DFT results

Q: What does PBEsol give for $\mathrm{Hf_{Ca}}$ in Ca$_{6}$Ag$_{16}$N (Im$\bar{3}$m) (1 in 12)?
A: The density of states N(E) averaged over approximately E$_{F}$ ± 0.4 eV is 0.408 states/eV per atom.

Q: What does r2SCAN+SOC give for Y substituting for Hf in Hf2V2C3 (C2/m) (1 in 10) (remark: doubtful: it includes the strain energy of another functional's geometry)?
A: The substitution energy E$_{sub}$ is 1.4 eV.

Task: estimate the PET-OMAD-S (machine-learned potential) result for Hf$_{2}$Ga$_{2}$Al (Fdd2).
Answer: lowest zone-center optical phonon frequency (negative if imaginary) 53.22 1/cm

Task: estimate the PBEsol result for ordered Ga$_{0.8}$Al$_{0.2}$P (R3m) (remark: without LO-TO splitting).
Answer: highest optical phonon frequency at Γ 450 1/cm

Q: What does EAM (force field) give for Pt$_{3}$Ag$_{5}$ (P4/mmm) (remark: without LO-TO splitting)?
A: The highest optical phonon frequency at Γ is 172 1/cm.

Q: What does PBEsol give for the (110) surface of Ta$_{2}$Co$_{2}$AlSb (I$\bar{4}$2d) (8.2 Å film)?
A: The surface formation energy is 2.5 J m⁻².

Task: estimate the MS-PBEl result for the (001) surface of Sr$_{2}$Au (Pnnm) (6.7 Å film).
Answer: vacuum work function 2.6 eV

Task: estimate the HSE12s result for a thin film exposing the (11$\bar{2}$0) face of Pd$_{2}$AsTe (about 8 Å thick, with S for the outermost Te).
Answer: computed energy band gap 0.0 eV